DFT results

Compound & Symmetry & System & Functional & Result \\
\hline
ZnAl(0001) surface & R-3m, rhombohedral & slab: large & DFT (r2SCAN) & adsorption energy of Cl by r2SCAN -1.26 eV \\
Sc2Hf2ZrSi3(001) surface & Cmcm, orthorhombic & - & DFT (r2SCAN) & work function 3.08 eV \\
TmMg7B16 & P6/mmm, hexagonal & - & DFT (r2SCAN) & volume 9.8 Å³ per atom \\
Ta2Nb2WRe3 & Pn-3m, cubic & - & DFT (r2SCAN) & density 16.38 g/cm³; energy above competing phases 17 meV/atom; cohesive energy 7.77 eV/atom; states at Fermi level 0.51 per eV per atom \\